Computed values

[HSE06 hybrid DFT] TaPd5 (P2/m): calculated band gap = 0.0 eV
[HSE06 hybrid DFT] AgCuHgSiTe₄ (I4̄): calculated band gap = 0.7 eV
[HSE12] GaBNP (Pmc21): calculated band gap = 1.6 eV
[mBJ] Al₂AsSb (P3m1), -1.2% biaxial strain in the (10-10) plane: calculated band gap = 0.9 eV
[GGA-PBEsol] SrMgAsCl (R3m): calculated band gap = 1.5 eV
[HSE12s] Mg₃Y₃RhSi₂ (P6̄2m): calculated band gap = 0.0 eV
[GGA-PBEsol] Ti₅Ru (Cmmm), +2% uniaxial strain along [100]: calculated band gap = 0.0 eV
[HSE06 hybrid DFT] Ac₂NSeI (C2/m): calculated band gap = 1.9 eV